Simulation summary

Na₂PmYS₄ (P2/m) was studied in r2SCAN, where its hole eff. mass (5° from ab-plane normal) equals 1.4 m0 and its effective mass of holes in the plane normal to that direction equals 1.2 m0.